Al2BiLaO6 in P4_2/mcm, no. 132; DFT (PBE); electron effective mass 0.47 electron masses
Mo3WS6Se2 in Cm, no. 8, pressurized to 3 GPa; r2SCAN+D3(BJ) (remark: doubtful); electron effective mass 0.53 electron masses
Al4Se3S in P3m1, no. 156; PBE+D3; electron effective mass 0.73 electron masses
R-Nb2O5; PBE+U; electron effective mass 0.63 electron masses; vs experimental value: Nb2O5 (phase not stated): electron mass 3 m_e (density-of-states)